Calculated properties

formula & space group & system & theory & remark & calculated band gap [eV] & measured \\
\hline
NbO & #129 & with the lattice vectors of VO & DFT (r2SCAN) & - & 0.00 & unstrained NbO (phase not stated): band gap = 0 eV (a metal, no gap) \\
AlTe & #225 & under uniaxial strain of +0.75% in the [001] direction & hybrid DFT (HSE06) & - & 0.00 & - \\
Ir$_{2}$Nb & #63 & - & hybrid DFT (HSE06) & - & 0.00 & - \\
Ca$_{3}$PbSe$_{6}$Sn$_{2}$ & #12 & - & hybrid DFT (HSE06) & - & 0.28 & - \\
Cu2Ag5 & C2/m & - & DFT-PBEsol & - & 0.00 & - \\
ordered RbVBr$_{1.5}$Cl$_{1.5}$ & #6 & - & hybrid DFT (HSE06) & not the ground state & 3.23 & - \\
FeNiPt$_{2}$ & #123 & ε$_{biax}$ = +1% in the (001) plane & hybrid DFT (HSE06) & - & 0.00 & - \\
BiNaO$_{6}$Sc$_{2}$ & #146 & - & DFT-PBEsol & - & 1.77 & - \\
Ge$_{2}$Si$_{3}$Sn & #156 & - & HLE17 & doubtful: the gap is so narrow that the bands may be crossed or inverted & 0.04 & - \\
ordered In$_{0.25}$Al$_{0.75}$P$_{0.75}$As$_{0.25}$ & #156 & - & HISS & - & 2.42 & - \\
ordered Mg$_{0.25}$Cd$_{0.75}$PtIn & #215 & - & HISS & - & 0.00 & - \\
CCuIrSr$_{2}$ & #123 & - & hybrid DFT (HSE06) & - & 0.00 & - \\
Sr2Pd2Ag & Immm & +0.75% shear strain between [010] and [100] & hybrid DFT (HSE06) & - & 0.00 & - \\
Al$_{3}$AsNP & #156 & at 4 gigapascals & hybrid DFT (HSE06) & - & 0.22 & - \\
YScInN3 & Imm2 & -1.5% biaxial strain in the (001) plane & vdW-DF-cx & - & 1.05 & - \\
CdF$_{6}$Rh & #148 & with the lattice vectors of HgRhF$_{6}$ & DFT-PBEsol & - & 0.00 & - \\
BiO$_{6}$PbPt & #149 & ε$_{biax}$ = +1.2% in the (0001) plane & r²SCAN+rVV10 & - & 0.00 & - \\
CN$_{4}$Zr$_{5}$ & #187 & with the lattice vectors of Nb$_{5}$CN$_{4}$ & SCAN & - & 0.00 & - \\
CdCu$_{2}$O$_{2}$Se$_{2}$Sr$_{2}$ & #139 & with the lattice vectors of Sr$_{2}$Cu$_{2}$ZnO$_{2}$Se$_{2}$ & hybrid DFT (HSE06) & doubtful & 0.76 & - \\
Y2ScInN4 & Cmmm & - & hybrid DFT (HSE06) & - & 1.91 & - \\
Be2Sn2P3Bi & C2 & - & TPSSh & - & 0.67 & - \\
BaSrCa2O2Te2 & P3m1 & +1.2% biaxial strain in the (0001) plane & hybrid DFT (HSE06) & - & 2.90 & - \\
ScHAt2 & P63/mmc & - & HSE06+D3 & - & 2.57 & - \\
CdInSbSe & #160 & with the lattice vectors of CdInAsSe & hybrid DFT (HSE06) & - & 0.55 & - \\
ordered Rb$_{0.2}$Cs$_{0.8}$F & #12 & - & hybrid DFT (HSE06) & - & 7.20 & - \\
AlGaInSb$_{3}$ & #156 & - & mBJ & - & 0.49 & - \\
CaCsF$_{4}$Rb & #107 & - & r²SCANh & - & 7.81 & - \\
ordered ZnS$_{0.25}$Te$_{0.75}$ & #156 & - & hybrid DFT (HSE06) & - & 1.36 & - \\
Mg$_{3}$O$_{4}$V & #13 & ε$_{biax}$ = -3.6% in the (100) plane & r²SCAN0 & - & 5.14 & - \\
AgIrZn$_{2}$ & #119 & - & WC & - & 0.00 & - \\
zinc blende PbTe & #216 & - & DFT (LDA) & doubtful: the gap is so narrow that the bands may be crossed or inverted & 0.14 & PbTe (cubic, Fm-3m): band gap = 0.29 eV (300 K) \\
At$_{2}$Br$_{3}$Cl$_{3}$Fr$_{3}$I & #8 & - & hybrid DFT (HSE06) & - & 2.94 & - \\